| Compound | Functional | Remark | Schottky barrier Φ_n [eV] | Schottky barrier Φ_p [eV] |
|---|---|---|---|---|
| orthorhombic TiGe2 (111)/cubic BaO (100) contact | r2SCAN+rVV10 with HSE06 band edges | this method failed a lab check: a barrier's change between two metals on one substrate | 0.970 | 2.26 |